Computed values

- ZrMoTe4 in P-6m2, +4.5% biaxial strain in the (0001) plane: rev-vdW-DF2 strain normal to the (0001) plane -2.443 %
- trigonal Sn2GeSe6 in P-31m, +2.4% biaxial strain in the (0001) plane: r2SCAN+D3(BJ) strain normal to the (0001) plane -2.040 %